Computed values

Crystal & System & Functional & Remark & Result \\
\hline
polar o-phase (Pca21) HfO$_2$ (101) film with 8 layers of metal ions and vacuum on both sides & polar axis c, with 2 × (O replaced by 2 F) on each face per 36 Å² cell & r2SCAN+rVV10 & not checked against measurements; it may have no barrier to the lower form; only metastable & effective coordination number in cation layer 1 (counted from the polarization's positive face) 5.4; effective coordination number in cation layer 2 (counted from the polarization's positive face) 6.8; effective coordination number in cation layer 3 (counted from the polarization's positive face) 6.5; effective coordination number in cation layer 4 (counted from the polarization's positive face) 6.6; effective coordination number in cation layer 5 (counted from the polarization's positive face) 6.3; effective coordination number in cation layer 6 (counted from the polarization's positive face) 6.3 \\
dissociation step *Ir(CH$_2$CHCH$_2$)(CO)$_3$ → *Ir(CO)$_3$ + *CH$_2$CHCH$_2$ on the (111) facet of Ir & - & optB88-vdW//rev-vdW-DF2 & the same calculation in rev-vdW-DF2 missed its lab check; it probably has a faster way to split & energy of the transition state relative to the gas-phase reactant -3.14 eV \\
the aqueous cleavage of the Si-N bond of Si(NHSiH3)3-NH2 (a cluster model of silicon nitride) by OH⁻ & 3 further explicit waters, etchant at 1 mol/L, associative path & ωB97M-V/C-PCM//B3LYP-D4 & this method missed its lab check; ωB97M-V's Si-N barriers are far below those from measured etch rates & Gibbs energy barrier at 25 °C (largest rise from the reactants or any minimum reached first) 57.9 kJ/mol; log10 of the Eyring rate per bond in s⁻¹ (25 °C, 1 mol/L of etchant) 2.6 \\
the aqueous half-reaction [WO(OH)2(H2O)3]²⁺ + H⁺ + e⁻ ⇌ [WO(OH)(H2O)4]²⁺ & - & r2SCAN-D4/SMD//B3LYP-D4 with no outer waters & the same calculation in ωB97M-V/SMD missed its lab check; the method's mean absolute error on like measurements is 0.26 V & standard reduction potential vs SHE -0.27 V \\